Simulation summary

At the r2SCAN+U level, BiMg2FeO6 [R3, no. 146] shows a bulk modulus B0 of 152 GPa.
At the Boltzmann equation in r2SCAN level, Rb2SiAs2 [Ibam, no. 72] shows a proportion of κL due to wave-like phonon tunnelling at 300 K (Boltzmann equation, r2SCAN) of 8.01 %, a ratio of largest to smallest principal lattice thermal conductivity at 300 K from the phonon Boltzmann equation at the r²SCAN level of 3.70, a minimum over directions of the lattice thermal conductivity κl at 300 K from r2SCAN Boltzmann transport of 0.67 W/mK, a r2SCAN average phonon linewidth-to-frequency ratio at 300 K of 2.7 % and a mean phonon thermal conductivity at 300 K calculated with the r2SCAN functional of 1.32 W/mK.
At the r2SCAN+U level, Al2MoO6 [P4_2/mnm, no. 136] shows a four-phonon scattering fraction for heat-carrying modes at 300 K from the Boltzmann transport equation with r2SCAN+U of 4.1 % and a Δκ_lat/κ_lat on full isotopic enrichment of every element (r2SCAN+U, 300 K) of 2.2 %.
According to r2SCAN, with independent particles, A15 V3As has a film k at 248 nm of 2.36 and a refractive index n of the film at 248 nm of 2.03.
According to r2SCAN with the gap of HSE06, with independent particles, SrCaGe [Pnma, no. 62] has a largest principal value of the long-wavelength refractive index n∞ of 3.55 and a Wemple–DiDomenico oscillator energy of 2.6 eV.
At the DFT-HSE06 level, GeSeS [P2_1/c, no. 14] shows a calculated energy gap of 3.16 eV.
At the DFT-HSE06 level, Li8RhO6 [R-3, no. 148] shows a calculated energy gap of 1.75 eV.
At the r2SCAN+DMFT at 600 K with no U on the anions level, PbNiO3 [R3c] shows a share of incident solar energy absorbed by a flat surface in DMFT of 75.8 % and a reflectivity at 5000 nm (DMFT) of 74 %.
At the the Boltzmann equation for a metal (on r2SCAN's electron-phonon coupling, with PBEsol's spin-orbit correction) level, C40 HfSn2 shows an electron MFP at 300 K (r²SCAN, incl. SOC correction if any) of 8.6 nm, an intrinsic (phonon-limited) resistivity ρe-ph at T = 300 K (r²SCAN plus SOC correction, if any) of 20.82 uOhm cm, a r2SCAN square-wire resistivity ρ (w = 8 nm, T = 300 K, any SOC correction included) of 36.7 uOhm cm, a τ_Drude (300 K, r2SCAN, SOC-corrected where applicable) of 11.1 fs, a ρ_max/ρ_min over directions (r2SCAN, SOC-corrected where applicable) of 1.13 and a r2SCAN electron-phonon resistivity at 300 K in the lowest-resistivity direction, including any SOC correction of 20.00 uOhm cm.
According to the bands' velocities (r2SCAN, with PBEsol's spin-orbit correction), tetradymite-type Hf2PTe2 has a r²SCAN intraband plasma frequency with spin-orbit coupling correction, if any of 3.62 eV.
At the DFT-r2SCAN level, Fe10GaB3 (1 1 0) [Fm-3m, no. 225] shows a surface energy γ of 2.30 J/m^2.
According to DFT-PBEsol, Mo5Ge3 (1 1 2) [I4/mcm, no. 140] has a surface energy γ of 2.02 J/m^2.